First-principles data

compound	space group	theory	elastic constant C44 [GPa]	elastic constant C55 [GPa]	elastic constant C66 [GPa]	elastic constant C15 [GPa]	elastic constant C25 [GPa]	elastic constant C35 [GPa]
ZrMo5	#12	DFT (r2SCAN)	85.0	97.8	77.8	19.9	0.3	-18.7